Calculated properties

According to r²SCAN, the (110) facet of ZrTiPdIn [P4mm, #99] (8.5-Å-thick slab) has a calculated band gap of 0.00 eV.